Relaxed structures from a DFT study of an adlayer of CH2CHCH2 on Ir(100)

They can include metastable forms and reference structures, such as a clean host or a free molecule. Learned potentials proposed many of the starting structures, and made any amorphous part.

A slab (C9H15Ir80), relaxed in rev-vdW-DF2 with the first 48 atoms held:
104
Lattice="10.9144 0 0 0 10.9144 0 0 0 27.5" pbc="T T F"
Ir 0 0 6
Ir 2.729 0 6
Ir 5.457 0 6
Ir 8.186 0 6
Ir 0 2.729 6
Ir 2.729 2.729 6
Ir 5.457 2.729 6
Ir 8.186 2.729 6
Ir 0 5.457 6
Ir 2.729 5.457 6
Ir 5.457 5.457 6
Ir 8.186 5.457 6
Ir 0 8.186 6
Ir 2.729 8.186 6
Ir 5.457 8.186 6
Ir 8.186 8.186 6
Ir 1.364 1.364 7.929
Ir 4.093 1.364 7.929
Ir 6.822 1.364 7.929
Ir 9.55 1.364 7.929
Ir 1.364 4.093 7.929
Ir 4.093 4.093 7.929
Ir 6.822 4.093 7.929
Ir 9.55 4.093 7.929
Ir 1.364 6.822 7.929
Ir 4.093 6.822 7.929
Ir 6.822 6.822 7.929
Ir 9.55 6.822 7.929
Ir 1.364 9.55 7.929
Ir 4.093 9.55 7.929
Ir 6.822 9.55 7.929
Ir 9.55 9.55 7.929
Ir 0 0 9.859
Ir 2.729 0 9.859
Ir 5.457 0 9.859
Ir 8.186 0 9.859
Ir 0 2.729 9.859
Ir 2.729 2.729 9.859
Ir 5.457 2.729 9.859
Ir 8.186 2.729 9.859
Ir 0 5.457 9.859
Ir 2.729 5.457 9.859
Ir 5.457 5.457 9.859
Ir 8.186 5.457 9.859
Ir 0 8.186 9.859
Ir 2.729 8.186 9.859
Ir 5.457 8.186 9.859
Ir 8.186 8.186 9.859
Ir 1.373 1.371 11.804
Ir 4.091 1.353 11.83
Ir 6.82 1.356 11.805
Ir 9.55 1.373 11.828
Ir 1.362 4.094 11.811
Ir 4.096 4.091 11.807
Ir 6.815 4.094 11.812
Ir 9.543 4.086 11.835
Ir 1.353 6.827 11.823
Ir 4.093 6.827 11.802
Ir 6.829 6.83 11.823
Ir 9.547 6.825 11.835
Ir 1.36 9.545 11.832
Ir 6.826 9.538 11.835
Ir 9.56 9.536 11.848
Ir 4.092 9.557 11.842
Ir 8.191 0.006 13.612
Ir 2.742 2.758 13.613
Ir 0.005 5.439 13.631
Ir 8.177 5.441 13.624
Ir 2.738 5.458 13.631
Ir 5.449 5.465 13.633
Ir 2.742 8.166 13.636
Ir 5.433 8.171 13.64
Ir 0.023 0.043 13.669
Ir 2.699 0.014 13.693
Ir 5.481 0.013 13.702
Ir 0.025 2.725 13.694
Ir 5.472 2.714 13.668
Ir 8.151 2.72 13.691
Ir 0.026 8.156 13.712
Ir 8.142 8.172 13.763
C 2.046 0.253 15.717
C 0.604 0.639 15.68
C 5.729 0.666 15.729
C 0.284 2.097 15.723
C 6.043 2.124 15.684
C 7.48 2.517 15.721
C 10.659 8.019 15.818
C 9.31 8.566 15.823
C 8.1 7.812 15.899
H 9.225 9.649 15.955
H 1.09 2.72 16.142
H 8.167 6.748 16.146
H 10.738 6.973 16.141
H 6.537 0.055 16.162
H 4.774 0.441 16.221
H 2.691 1.026 16.167
H 8.131 1.755 16.182
H 10.244 2.318 16.217
H 7.644 3.505 16.175
H 2.225 10.19 16.189
H 10.858 0.014 16.302
H 5.365 2.766 16.269
H 7.216 8.312 16.305
H 0.501 8.654 16.294

A slab (C9H15Ir80), relaxed in rev-vdW-DF2 with the first 48 atoms held:
104
Lattice="10.9144 0 0 0 10.9144 0 0 0 27.5" pbc="T T F"
Ir 0 0 6
Ir 2.729 0 6
Ir 5.457 0 6
Ir 8.186 0 6
Ir 0 2.729 6
Ir 2.729 2.729 6
Ir 5.457 2.729 6
Ir 8.186 2.729 6
Ir 0 5.457 6
Ir 2.729 5.457 6
Ir 5.457 5.457 6
Ir 8.186 5.457 6
Ir 0 8.186 6
Ir 2.729 8.186 6
Ir 5.457 8.186 6
Ir 8.186 8.186 6
Ir 1.364 1.364 7.929
Ir 4.093 1.364 7.929
Ir 6.822 1.364 7.929
Ir 9.55 1.364 7.929
Ir 1.364 4.093 7.929
Ir 4.093 4.093 7.929
Ir 6.822 4.093 7.929
Ir 9.55 4.093 7.929
Ir 1.364 6.822 7.929
Ir 4.093 6.822 7.929
Ir 6.822 6.822 7.929
Ir 9.55 6.822 7.929
Ir 1.364 9.55 7.929
Ir 4.093 9.55 7.929
Ir 6.822 9.55 7.929
Ir 9.55 9.55 7.929
Ir 0 0 9.859
Ir 2.729 0 9.859
Ir 5.457 0 9.859
Ir 8.186 0 9.859
Ir 0 2.729 9.859
Ir 2.729 2.729 9.859
Ir 5.457 2.729 9.859
Ir 8.186 2.729 9.859
Ir 0 5.457 9.859
Ir 2.729 5.457 9.859
Ir 5.457 5.457 9.859
Ir 8.186 5.457 9.859
Ir 0 8.186 9.859
Ir 2.729 8.186 9.859
Ir 5.457 8.186 9.859
Ir 8.186 8.186 9.859
Ir 1.371 1.365 11.827
Ir 4.08 1.367 11.837
Ir 6.824 1.362 11.814
Ir 9.543 1.366 11.829
Ir 1.368 4.098 11.81
Ir 4.089 4.08 11.818
Ir 6.82 4.093 11.804
Ir 9.548 4.087 11.821
Ir 4.096 6.819 11.813
Ir 6.822 6.831 11.838
Ir 9.55 6.813 11.837
Ir 1.362 9.538 11.831
Ir 6.82 9.54 11.833
Ir 4.099 9.556 11.808
Ir 9.548 9.553 11.81
Ir 1.349 6.822 11.852
Ir 0.009 0.012 13.617
Ir 5.468 0.024 13.617
Ir 5.469 2.733 13.641
Ir 8.165 2.736 13.644
Ir 5.461 5.441 13.634
Ir 8.168 5.437 13.64
Ir 2.756 5.463 13.621
Ir 0.014 2.742 13.67
Ir 2.711 2.748 13.706
Ir 0.008 5.422 13.696
Ir 2.755 8.195 13.668
Ir 5.425 8.195 13.696
Ir 8.21 8.199 13.676
Ir 10.878 8.206 13.704
Ir 2.742 10.882 13.695
Ir 8.198 10.904 13.699
C 2.039 2.973 15.734
C 0.589 3.315 15.69
C 0.209 4.757 15.728
C 4.775 8.408 15.732
C 10.224 8.437 15.736
C 3.327 8.765 15.689
C 8.775 8.79 15.694
C 2.961 10.211 15.724
C 8.408 10.235 15.728
H 2.236 2.003 16.207
H 2.674 3.76 16.171
H 10.137 4.924 16.18
H 0.976 5.408 16.18
H 4.961 7.427 16.191
H 10.412 7.466 16.212
H 5.411 9.185 16.184
H 10.858 9.223 16.178
H 1.982 10.391 16.19
H 7.427 10.421 16.186
H 3.735 10.857 16.168
H 9.178 10.882 16.179
H 10.848 2.646 16.27
H 2.667 8.101 16.271
H 8.116 8.126 16.276

A slab (C9H15Ir80), relaxed in rev-vdW-DF2 with the first 48 atoms held:
104
Lattice="10.9144 0 0 0 10.9144 0 0 0 27.5" pbc="T T F"
Ir 0 0 6
Ir 2.729 0 6
Ir 5.457 0 6
Ir 8.186 0 6
Ir 0 2.729 6
Ir 2.729 2.729 6
Ir 5.457 2.729 6
Ir 8.186 2.729 6
Ir 0 5.457 6
Ir 2.729 5.457 6
Ir 5.457 5.457 6
Ir 8.186 5.457 6
Ir 0 8.186 6
Ir 2.729 8.186 6
Ir 5.457 8.186 6
Ir 8.186 8.186 6
Ir 1.364 1.364 7.929
Ir 4.093 1.364 7.929
Ir 6.822 1.364 7.929
Ir 9.55 1.364 7.929
Ir 1.364 4.093 7.929
Ir 4.093 4.093 7.929
Ir 6.822 4.093 7.929
Ir 9.55 4.093 7.929
Ir 1.364 6.822 7.929
Ir 4.093 6.822 7.929
Ir 6.822 6.822 7.929
Ir 9.55 6.822 7.929
Ir 1.364 9.55 7.929
Ir 4.093 9.55 7.929
Ir 6.822 9.55 7.929
Ir 9.55 9.55 7.929
Ir 0 0 9.859
Ir 2.729 0 9.859
Ir 5.457 0 9.859
Ir 8.186 0 9.859
Ir 0 2.729 9.859
Ir 2.729 2.729 9.859
Ir 5.457 2.729 9.859
Ir 8.186 2.729 9.859
Ir 0 5.457 9.859
Ir 2.729 5.457 9.859
Ir 5.457 5.457 9.859
Ir 8.186 5.457 9.859
Ir 0 8.186 9.859
Ir 2.729 8.186 9.859
Ir 5.457 8.186 9.859
Ir 8.186 8.186 9.859
Ir 1.354 1.371 11.827
Ir 4.086 1.367 11.797
Ir 6.823 1.366 11.816
Ir 9.561 1.359 11.817
Ir 1.366 4.084 11.817
Ir 4.088 4.094 11.807
Ir 6.822 4.09 11.811
Ir 9.557 4.092 11.799
Ir 1.36 6.816 11.819
Ir 4.103 6.833 11.841
Ir 6.826 6.828 11.836
Ir 9.541 6.833 11.841
Ir 1.363 9.55 11.804
Ir 4.113 9.543 11.845
Ir 9.537 9.538 11.837
Ir 6.817 9.543 11.864
Ir 2.728 0.006 13.591
Ir 8.195 0.035 13.631
Ir 8.201 2.729 13.632
Ir 10.902 2.739 13.647
Ir 0.003 5.436 13.637
Ir 5.455 5.437 13.624
Ir 8.191 5.417 13.627
Ir 2.724 5.452 13.631
Ir 5.443 0.056 13.698
Ir 2.74 2.723 13.692
Ir 5.44 2.727 13.663
Ir 0.034 8.194 13.672
Ir 2.704 8.197 13.684
Ir 5.436 8.156 13.73
Ir 8.21 8.166 13.746
Ir 0.01 10.898 13.702
C 5.234 0.75 15.72
C 4.838 2.188 15.678
C 3.385 2.519 15.724
C 2.092 8.466 15.714
C 0.636 8.774 15.68
C 0.221 10.209 15.726
C 5.567 7.959 15.848
C 6.889 8.538 15.827
C 8.131 7.823 15.865
H 6.95 9.619 15.956
H 8.094 6.757 16.118
H 2.704 9.282 16.136
H 4.481 0.096 16.194
H 6.221 0.619 16.187
H 2.759 1.732 16.174
H 3.181 3.494 16.188
H 5.5 6.907 16.151
H 2.318 7.509 16.207
H 10.145 10.36 16.181
H 0.963 10.874 16.197
H 5.488 2.865 16.254
H 0.022 8.082 16.276
H 8.964 8.358 16.326
H 4.791 8.588 16.295

A slab (C12H20Ir80), relaxed in rev-vdW-DF2 with the first 48 atoms held:
112
Lattice="10.9144 0 0 0 10.9144 0 0 0 27.5" pbc="T T F"
Ir 0 0 6
Ir 2.729 0 6
Ir 5.457 0 6
Ir 8.186 0 6
Ir 0 2.729 6
Ir 2.729 2.729 6
Ir 5.457 2.729 6
Ir 8.186 2.729 6
Ir 0 5.457 6
Ir 2.729 5.457 6
Ir 5.457 5.457 6
Ir 8.186 5.457 6
Ir 0 8.186 6
Ir 2.729 8.186 6
Ir 5.457 8.186 6
Ir 8.186 8.186 6
Ir 1.364 1.364 7.929
Ir 4.093 1.364 7.929
Ir 6.822 1.364 7.929
Ir 9.55 1.364 7.929
Ir 1.364 4.093 7.929
Ir 4.093 4.093 7.929
Ir 6.822 4.093 7.929
Ir 9.55 4.093 7.929
Ir 1.364 6.822 7.929
Ir 4.093 6.822 7.929
Ir 6.822 6.822 7.929
Ir 9.55 6.822 7.929
Ir 1.364 9.55 7.929
Ir 4.093 9.55 7.929
Ir 6.822 9.55 7.929
Ir 9.55 9.55 7.929
Ir 0 0 9.859
Ir 2.729 0 9.859
Ir 5.457 0 9.859
Ir 8.186 0 9.859
Ir 0 2.729 9.859
Ir 2.729 2.729 9.859
Ir 5.457 2.729 9.859
Ir 8.186 2.729 9.859
Ir 0 5.457 9.859
Ir 2.729 5.457 9.859
Ir 5.457 5.457 9.859
Ir 8.186 5.457 9.859
Ir 0 8.186 9.859
Ir 2.729 8.186 9.859
Ir 5.457 8.186 9.859
Ir 8.186 8.186 9.859
Ir 1.354 1.375 11.844
Ir 4.091 1.363 11.798
Ir 6.828 1.374 11.83
Ir 9.559 1.358 11.83
Ir 1.371 4.084 11.829
Ir 4.102 4.1 11.829
Ir 6.811 4.082 11.844
Ir 9.549 4.094 11.798
Ir 1.355 6.815 11.829
Ir 4.086 6.831 11.829
Ir 6.823 6.82 11.798
Ir 9.561 6.832 11.844
Ir 4.103 9.54 11.844
Ir 9.543 9.541 11.829
Ir 1.366 9.552 11.798
Ir 6.812 9.557 11.83
Ir 2.729 0 13.595
Ir 8.186 0 13.629
Ir 2.729 5.457 13.629
Ir 8.186 5.457 13.595
Ir 5.448 0.036 13.7
Ir 2.765 2.72 13.7
Ir 5.433 2.704 13.671
Ir 8.222 2.738 13.7
Ir 10.89 2.754 13.671
Ir 10.905 5.421 13.7
Ir 5.466 5.494 13.7
Ir 0.025 8.211 13.671
Ir 2.692 8.195 13.7
Ir 5.482 8.161 13.671
Ir 8.149 8.177 13.7
Ir 0.009 10.878 13.7
C 5.237 0.695 15.734
C 4.874 2.144 15.694
C 3.425 2.51 15.734
C 8.881 2.948 15.734
C 10.33 3.312 15.694
C 10.696 4.761 15.734
C 5.676 6.154 15.734
C 6.041 7.603 15.694
C 7.491 7.967 15.734
C 2.031 8.404 15.734
C 0.583 8.77 15.694
C 0.22 10.22 15.734
H 4.462 0.057 16.19
H 6.216 0.517 16.202
H 2.785 1.738 16.191
H 8.703 1.969 16.202
H 3.25 3.49 16.201
H 8.242 3.723 16.19
H 0.761 4.937 16.201
H 9.923 5.401 16.191
H 6.449 5.514 16.191
H 4.697 5.978 16.201
H 8.129 7.192 16.191
H 2.207 7.424 16.201
H 7.668 8.946 16.202
H 2.672 9.177 16.191
H 10.155 10.398 16.202
H 0.995 10.858 16.19
H 0.077 2.65 16.275
H 5.536 2.806 16.276
H 10.835 8.109 16.275
H 5.38 8.265 16.275

A slab (C12H20Ir80), relaxed in rev-vdW-DF2 with the first 48 atoms held:
112
Lattice="10.9144 0 0 0 10.9144 0 0 0 27.5" pbc="T T F"
Ir 0 0 6
Ir 2.729 0 6
Ir 5.457 0 6
Ir 8.186 0 6
Ir 0 2.729 6
Ir 2.729 2.729 6
Ir 5.457 2.729 6
Ir 8.186 2.729 6
Ir 0 5.457 6
Ir 2.729 5.457 6
Ir 5.457 5.457 6
Ir 8.186 5.457 6
Ir 0 8.186 6
Ir 2.729 8.186 6
Ir 5.457 8.186 6
Ir 8.186 8.186 6
Ir 1.364 1.364 7.929
Ir 4.093 1.364 7.929
Ir 6.822 1.364 7.929
Ir 9.55 1.364 7.929
Ir 1.364 4.093 7.929
Ir 4.093 4.093 7.929
Ir 6.822 4.093 7.929
Ir 9.55 4.093 7.929
Ir 1.364 6.822 7.929
Ir 4.093 6.822 7.929
Ir 6.822 6.822 7.929
Ir 9.55 6.822 7.929
Ir 1.364 9.55 7.929
Ir 4.093 9.55 7.929
Ir 6.822 9.55 7.929
Ir 9.55 9.55 7.929
Ir 0 0 9.859
Ir 2.729 0 9.859
Ir 5.457 0 9.859
Ir 8.186 0 9.859
Ir 0 2.729 9.859
Ir 2.729 2.729 9.859
Ir 5.457 2.729 9.859
Ir 8.186 2.729 9.859
Ir 0 5.457 9.859
Ir 2.729 5.457 9.859
Ir 5.457 5.457 9.859
Ir 8.186 5.457 9.859
Ir 0 8.186 9.859
Ir 2.729 8.186 9.859
Ir 5.457 8.186 9.859
Ir 8.186 8.186 9.859
Ir 1.37 1.361 11.822
Ir 4.08 1.369 11.845
Ir 6.827 1.361 11.822
Ir 9.537 1.369 11.845
Ir 1.366 4.098 11.804
Ir 4.09 4.08 11.827
Ir 6.824 4.098 11.804
Ir 9.547 4.08 11.827
Ir 1.351 6.826 11.845
Ir 4.098 6.818 11.822
Ir 6.809 6.826 11.845
Ir 9.556 6.818 11.822
Ir 1.361 9.537 11.827
Ir 6.819 9.537 11.827
Ir 4.095 9.555 11.804
Ir 9.552 9.555 11.804
Ir 0.01 0.007 13.615
Ir 5.467 0.007 13.615
Ir 2.738 5.464 13.615
Ir 8.195 5.464 13.615
Ir 0.025 2.74 13.67
Ir 2.692 2.748 13.701
Ir 5.482 2.74 13.67
Ir 8.15 2.748 13.701
Ir 0.012 5.426 13.694
Ir 5.469 5.426 13.694
Ir 2.754 8.197 13.67
Ir 5.421 8.205 13.701
Ir 8.211 8.197 13.67
Ir 10.878 8.205 13.701
Ir 2.74 10.883 13.694
Ir 8.197 10.883 13.694
C 2.038 2.969 15.734
C 7.495 2.969 15.734
C 0.586 3.315 15.69
C 6.043 3.315 15.69
C 0.216 4.76 15.723
C 5.673 4.76 15.723
C 4.767 8.426 15.734
C 10.224 8.426 15.734
C 3.315 8.772 15.69
C 8.772 8.772 15.69
C 2.945 10.217 15.723
C 8.402 10.217 15.723
H 2.23 1.997 16.207
H 7.687 1.997 16.207
H 2.666 3.755 16.184
H 8.124 3.755 16.184
H 4.69 4.937 16.184
H 10.147 4.937 16.184
H 0.984 5.406 16.18
H 6.441 5.406 16.18
H 4.959 7.454 16.207
H 10.416 7.454 16.207
H 5.395 9.212 16.184
H 10.852 9.212 16.184
H 1.961 10.394 16.184
H 7.418 10.394 16.184
H 3.713 10.863 16.18
H 9.17 10.863 16.18
H 5.389 2.651 16.279
H 10.847 2.651 16.279
H 2.661 8.109 16.279
H 8.118 8.109 16.279

A slab (C12H20Ir80), relaxed in rev-vdW-DF2 with the first 48 atoms held:
112
Lattice="10.9144 0 0 0 10.9144 0 0 0 27.5" pbc="T T F"
Ir 0 0 6
Ir 2.729 0 6
Ir 5.457 0 6
Ir 8.186 0 6
Ir 0 2.729 6
Ir 2.729 2.729 6
Ir 5.457 2.729 6
Ir 8.186 2.729 6
Ir 0 5.457 6
Ir 2.729 5.457 6
Ir 5.457 5.457 6
Ir 8.186 5.457 6
Ir 0 8.186 6
Ir 2.729 8.186 6
Ir 5.457 8.186 6
Ir 8.186 8.186 6
Ir 1.364 1.364 7.929
Ir 4.093 1.364 7.929
Ir 6.822 1.364 7.929
Ir 9.55 1.364 7.929
Ir 1.364 4.093 7.929
Ir 4.093 4.093 7.929
Ir 6.822 4.093 7.929
Ir 9.55 4.093 7.929
Ir 1.364 6.822 7.929
Ir 4.093 6.822 7.929
Ir 6.822 6.822 7.929
Ir 9.55 6.822 7.929
Ir 1.364 9.55 7.929
Ir 4.093 9.55 7.929
Ir 6.822 9.55 7.929
Ir 9.55 9.55 7.929
Ir 0 0 9.859
Ir 2.729 0 9.859
Ir 5.457 0 9.859
Ir 8.186 0 9.859
Ir 0 2.729 9.859
Ir 2.729 2.729 9.859
Ir 5.457 2.729 9.859
Ir 8.186 2.729 9.859
Ir 0 5.457 9.859
Ir 2.729 5.457 9.859
Ir 5.457 5.457 9.859
Ir 8.186 5.457 9.859
Ir 0 8.186 9.859
Ir 2.729 8.186 9.859
Ir 5.457 8.186 9.859
Ir 8.186 8.186 9.859
Ir 1.365 1.363 11.803
Ir 4.092 1.373 11.826
Ir 6.823 1.363 11.803
Ir 9.549 1.373 11.826
Ir 1.355 4.094 11.826
Ir 4.099 4.087 11.842
Ir 6.813 4.094 11.826
Ir 9.556 4.087 11.842
Ir 1.366 6.82 11.803
Ir 4.092 6.831 11.826
Ir 6.823 6.82 11.803
Ir 9.549 6.83 11.826
Ir 4.099 9.544 11.842
Ir 9.556 9.544 11.842
Ir 1.355 9.552 11.826
Ir 6.813 9.551 11.826
Ir 2.736 5.45 13.612
Ir 8.193 5.45 13.613
Ir 2.735 10.908 13.613
Ir 8.193 10.908 13.613
Ir 0.013 0.033 13.697
Ir 5.471 0.032 13.696
Ir 0.023 2.706 13.671
Ir 2.696 2.715 13.696
Ir 5.48 2.706 13.671
Ir 8.153 2.716 13.696
Ir 0.014 5.489 13.696
Ir 5.47 5.49 13.697
Ir 0.023 8.163 13.671
Ir 2.696 8.173 13.696
Ir 5.48 8.163 13.671
Ir 8.154 8.172 13.696
C 0.225 0.689 15.729
C 5.694 0.685 15.729
C 0.593 2.136 15.692
C 6.051 2.135 15.692
C 2.043 2.492 15.729
C 7.498 2.502 15.729
C 0.239 6.143 15.729
C 5.68 6.147 15.73
C 0.594 7.593 15.692
C 6.05 7.593 15.692
C 7.5 7.947 15.729
C 2.04 7.961 15.73
H 0.995 0.047 16.19
H 6.473 0.05 16.182
H 4.718 0.498 16.201
H 10.159 0.511 16.194
H 2.678 1.712 16.181
H 8.139 1.733 16.191
H 2.231 3.467 16.201
H 7.676 3.483 16.195
H 1.02 5.508 16.181
H 6.448 5.504 16.192
H 4.698 5.97 16.193
H 10.179 5.954 16.202
H 2.683 7.193 16.191
H 8.134 7.165 16.18
H 2.218 8.943 16.194
H 7.69 8.921 16.202
H 5.388 2.793 16.277
H 10.85 2.8 16.276
H 10.844 8.249 16.276
H 5.393 8.258 16.277

A slab (C12H20Ir80), relaxed in rev-vdW-DF2 with the first 48 atoms held:
112
Lattice="10.9144 0 0 0 10.9144 0 0 0 27.5" pbc="T T F"
Ir 0 0 6
Ir 2.729 0 6
Ir 5.457 0 6
Ir 8.186 0 6
Ir 0 2.729 6
Ir 2.729 2.729 6
Ir 5.457 2.729 6
Ir 8.186 2.729 6
Ir 0 5.457 6
Ir 2.729 5.457 6
Ir 5.457 5.457 6
Ir 8.186 5.457 6
Ir 0 8.186 6
Ir 2.729 8.186 6
Ir 5.457 8.186 6
Ir 8.186 8.186 6
Ir 1.364 1.364 7.929
Ir 4.093 1.364 7.929
Ir 6.822 1.364 7.929
Ir 9.55 1.364 7.929
Ir 1.364 4.093 7.929
Ir 4.093 4.093 7.929
Ir 6.822 4.093 7.929
Ir 9.55 4.093 7.929
Ir 1.364 6.822 7.929
Ir 4.093 6.822 7.929
Ir 6.822 6.822 7.929
Ir 9.55 6.822 7.929
Ir 1.364 9.55 7.929
Ir 4.093 9.55 7.929
Ir 6.822 9.55 7.929
Ir 9.55 9.55 7.929
Ir 0 0 9.859
Ir 2.729 0 9.859
Ir 5.457 0 9.859
Ir 8.186 0 9.859
Ir 0 2.729 9.859
Ir 2.729 2.729 9.859
Ir 5.457 2.729 9.859
Ir 8.186 2.729 9.859
Ir 0 5.457 9.859
Ir 2.729 5.457 9.859
Ir 5.457 5.457 9.859
Ir 8.186 5.457 9.859
Ir 0 8.186 9.859
Ir 2.729 8.186 9.859
Ir 5.457 8.186 9.859
Ir 8.186 8.186 9.859
Ir 1.35 1.364 11.828
Ir 4.09 1.375 11.823
Ir 6.826 1.362 11.803
Ir 9.557 1.368 11.846
Ir 1.369 4.095 11.803
Ir 4.1 4.089 11.846
Ir 6.808 4.093 11.828
Ir 9.547 4.083 11.823
Ir 1.35 6.821 11.828
Ir 4.09 6.832 11.823
Ir 6.826 6.819 11.803
Ir 9.557 6.825 11.846
Ir 4.1 9.546 11.846
Ir 9.547 9.54 11.823
Ir 1.369 9.552 11.803
Ir 6.808 9.551 11.828
Ir 2.734 0.011 13.613
Ir 8.192 5.446 13.613
Ir 2.734 5.468 13.613
Ir 8.192 10.903 13.613
Ir 5.469 0.036 13.699
Ir 2.696 2.745 13.698
Ir 5.478 2.703 13.672
Ir 8.153 2.713 13.698
Ir 0.021 2.754 13.672
Ir 0.012 5.421 13.699
Ir 5.469 5.493 13.699
Ir 0.021 8.211 13.672
Ir 2.696 8.202 13.698
Ir 5.479 8.161 13.673
Ir 8.153 8.17 13.698
Ir 0.012 10.878 13.699
C 5.68 0.693 15.735
C 6.05 2.139 15.694
C 7.5 2.494 15.732
C 2.042 2.964 15.732
C 0.592 3.318 15.694
C 0.222 4.765 15.735
C 5.68 6.149 15.735
C 6.05 7.596 15.694
C 7.5 7.951 15.732
C 2.042 8.42 15.732
C 0.593 8.775 15.694
C 0.222 10.222 15.735
H 6.448 0.051 16.197
H 4.697 0.522 16.198
H 8.137 1.713 16.179
H 2.23 1.99 16.207
H 7.688 3.467 16.207
H 2.679 3.745 16.179
H 10.154 4.936 16.198
H 0.991 5.406 16.197
H 6.449 5.509 16.196
H 4.698 5.979 16.198
H 8.137 7.17 16.179
H 2.23 7.446 16.207
H 7.688 8.925 16.207
H 2.68 9.201 16.179
H 10.154 10.392 16.197
H 0.99 10.863 16.197
H 10.849 2.653 16.277
H 5.392 2.804 16.277
H 10.849 8.11 16.277
H 5.393 8.261 16.277

A slab (C15H25Ir80), relaxed in rev-vdW-DF2 with the first 48 atoms held:
120
Lattice="10.9144 0 0 0 10.9144 0 0 0 27.5" pbc="T T F"
Ir 0 0 6
Ir 2.729 0 6
Ir 5.457 0 6
Ir 8.186 0 6
Ir 0 2.729 6
Ir 2.729 2.729 6
Ir 5.457 2.729 6
Ir 8.186 2.729 6
Ir 0 5.457 6
Ir 2.729 5.457 6
Ir 5.457 5.457 6
Ir 8.186 5.457 6
Ir 0 8.186 6
Ir 2.729 8.186 6
Ir 5.457 8.186 6
Ir 8.186 8.186 6
Ir 1.364 1.364 7.929
Ir 4.093 1.364 7.929
Ir 6.822 1.364 7.929
Ir 9.55 1.364 7.929
Ir 1.364 4.093 7.929
Ir 4.093 4.093 7.929
Ir 6.822 4.093 7.929
Ir 9.55 4.093 7.929
Ir 1.364 6.822 7.929
Ir 4.093 6.822 7.929
Ir 6.822 6.822 7.929
Ir 9.55 6.822 7.929
Ir 1.364 9.55 7.929
Ir 4.093 9.55 7.929
Ir 6.822 9.55 7.929
Ir 9.55 9.55 7.929
Ir 0 0 9.859
Ir 2.729 0 9.859
Ir 5.457 0 9.859
Ir 8.186 0 9.859
Ir 0 2.729 9.859
Ir 2.729 2.729 9.859
Ir 5.457 2.729 9.859
Ir 8.186 2.729 9.859
Ir 0 5.457 9.859
Ir 2.729 5.457 9.859
Ir 5.457 5.457 9.859
Ir 8.186 5.457 9.859
Ir 0 8.186 9.859
Ir 2.729 8.186 9.859
Ir 5.457 8.186 9.859
Ir 8.186 8.186 9.859
Ir 6.83 1.35 11.831
Ir 1.357 1.372 11.778
Ir 4.099 1.359 11.799
Ir 9.531 1.355 11.821
Ir 1.376 4.106 11.823
Ir 4.084 4.109 11.836
Ir 6.815 4.093 11.802
Ir 9.555 4.109 11.818
Ir 4.098 6.814 11.841
Ir 9.555 6.813 11.842
Ir 1.365 9.534 11.811
Ir 9.548 9.545 11.82
Ir 4.093 9.551 11.804
Ir 6.833 9.552 11.84
Ir 1.37 6.806 11.851
Ir 6.841 6.843 11.857
Ir 2.695 0.031 13.628
Ir 5.445 2.708 13.605
Ir 10.903 2.723 13.581
Ir 0.03 8.198 13.636
Ir 0.027 0.024 13.653
Ir 8.208 0.01 13.693
Ir 2.714 2.695 13.663
Ir 8.168 2.746 13.681
Ir 2.765 5.436 13.732
Ir 5.489 5.428 13.693
Ir 8.162 5.416 13.677
Ir 10.898 5.428 13.737
Ir 2.747 8.217 13.684
Ir 5.425 8.22 13.677
Ir 5.428 10.906 13.691
Ir 8.181 8.191 13.783
C 2.097 0.619 15.623
C 0.648 0.304 15.67
C 2.49 2.046 15.678
C 7.921 3.344 15.714
C 7.563 4.794 15.678
C 6.115 5.151 15.718
C 9.216 8.182 15.728
C 3.359 8.46 15.71
C 4.798 8.84 15.668
C 5.158 10.288 15.714
C 0.134 5.086 15.846
C 1.377 5.81 15.817
H 10.258 8.541 15.825
C 8.165 9.148 15.823
C 8.393 10.603 15.777
C 2.699 5.239 15.851
H 1.302 6.892 15.939
H 0.039 1.116 16.104
H 3.476 2.194 16.15
H 0.181 4.023 16.104
H 9.378 10.9 16.13
H 4.407 0.025 16.172
H 1.727 2.67 16.169
H 7.135 2.704 16.151
H 8.887 3.151 16.203
H 2.783 4.211 16.187
H 5.476 4.364 16.153
H 5.934 6.114 16.218
H 9.054 7.211 16.194
H 3.232 7.497 16.204
H 2.694 9.185 16.193
H 0.456 10.272 16.2
H 6.103 10.459 16.225
H 7.629 0.297 16.273
H 8.197 5.43 16.317
H 10.222 5.602 16.341
H 3.489 5.862 16.274
H 5.432 8.189 16.296
H 7.232 8.794 16.261
H 2.695 10.889 16.275
